According to PET-OMat-S (machine-learned potential), Ti4PtZn (space group P4/mmm) has an E_form of -0.4 eV/atom.
According to DFT (PBEsol), YScCO (space group No. 186) (remark: doubtful) has a mean electronic dielectric constant ε∞ of 8.909 and a n_avg (long-wavelength limit, mean over directions) of 2.985.
At the r²SCAN+SOC level, InGa3AlSb5 (space group R3m) (-2% biaxial strain in the (0001) plane) shows an E(ε) − E(0) of 8.939 meV/atom and a direction-averaged in-plane stress σip (positive for tension) of -2.448 GPa.
At the DFT (PBEsol) level, BaBe2Sb2 (space group I4/mmm) shows a V/N of 24 A^3/atom.
According to OFR2, BaZrN2 (space group No. 122) has a reciprocal of the direction-averaged inverse hole effective mass of 0.917 m_0.
According to evGW0@r²SCAN, NaLi3B2F10 (space group No. 12) (biaxially strained by +1% in the (001) plane) has a theoretical electronic band gap of 12.6 eV.
According to DFT (PBEsol), Ti4CN2O (space group No. 10) (remark: without LO-TO splitting) has a top zone-centre optical mode of 685 cm⁻¹.
At the PET-OMat-S (machine-learned potential) level, Mg5AsP7 (space group No. 8) shows an E_form of -0.4 eV/atom.
At the r2SCAN meta-GGA level, V7Mo (space group I4/mmm) shows an electronic density of states near the Fermi level (within about 0.2 eV) of 1.506 states/eV per atom.
According to SevenNet-0 (machine-learned potential), Co2Ni3Ag (space group P4/mmm) has a V/N of 12 A^3/atom.
At the PET-OMat-S (machine-learned potential) level, ZrNbAs (space group I4/mmm) shows an E_form of -0.8 eV/atom.
At the rVV10 level, TiAuCl6 (space group No. 2) shows a V/N of 24 A^3/atom.
According to WC, BaSr3Pd (space group Pm-3m) has an E_form of -0.3 eV/atom.
According to HSE06 hybrid DFT, Y2PS (space group No. 12) has a theoretical electronic band gap of 0.0 eV.
At the CHGNet 0.3.0 (machine-learned potential) level, double perovskite NaLa2TaO6 shows a V/N of 14 A^3/atom.
According to DFT (PBEsol), PbSiO4 (space group P2/c) has a frequency of the lowest Γ-point optical mode (negative values denote imaginary frequencies) of 96.15 cm⁻¹, an orientation-averaged phonon thermal conductivity at 300 K of 10.17 W/m-K and an isotopically pure lattice thermal conductivity κ_pure at 300 K, averaged over x, y and z of 10.21 W/m-K.
According to DFT (PBEsol), AuPbAsO4 (space group No. 2) (remark: without LO-TO splitting) has a top zone-centre optical mode of 808 cm⁻¹.
According to WC, Rb4PdPtSe4 (space group No. 12) has an average electron effective mass of 0.63 m_0.
At the DFT-LDA level, Na2LiTlI4 (space group No. 65) (biaxially strained by -0.5% in the (010) plane) (remark: without LO-TO splitting) shows a top zone-centre optical mode of 216 cm⁻¹.
According to r²SCAN+rVV10, Fr2Mn2BrCl5 (space group No. 38) (+2.4% uniaxial deformation along [100], cell otherwise fixed) (remark: not the ground state) has a magnetization M of 1.0 μB per atom.
According to HISS+SOC, Mg3ZrAu4 (space group No. 229) (with the lattice vectors of Mg3ZrIr4) has a theoretical electronic band gap of 0.0 eV.
According to PBEsol+DMFT, Lu2Mn3NiGa4 (space group No. 21) (remark: not the ground state) has a largest paramagnetic-state d-shell local moment at long times of 2.776 μB and a largest unscreened (instantaneous) d-shell local moment of 3.143 μB.
According to DFT-LDA, SrCa3Ge4 (space group No. 8) has an electronic density of states near the Fermi level (within about 0.2 eV) of 0.427 states/eV per atom.
According to N12-SX, B4P2AsSb (space group No. 160) (at p = 3 GPa) has a theoretical Eg (direct) of 2.506 eV.